First-principles data

reduced-density amorphous InGaZnO$_{4}$ (ρ = 5.24 g cm⁻³), In atom (bonded to 4 O; to 5 O without the defect; 2.23 Å from the defect) at an O vacancy (charge +2; the missing O was bonded to 1 In and 3 Zn; nearest metals In at 2.2 Å, Zn at 2.3 Å, Zn at 2.4 Å, Zn at 2.5 Å and Ga at 3.6 Å)
functional: r2SCAN
remark: such values missed their lab check, which had only other elements; a learned potential made the glass; includes a lasting rearrangement of the glass
QCC C_Q for In-115: 176 MHz
quadrupole asymmetry parameter η: 0.52